DFT results

Formula & Symmetry & Theory & Magnetic moment [μ_B/atom] \\
\hline
Ti$_5$Al$_3$ & I4/mcm & GAM & 0.22 \\